anti-K2NiF4-type Sr4Sb2O | PBEsol (remark: doubtful: it includes the strain energy of another functional's geometry) | formation energy per atom: -1.6 eV/atom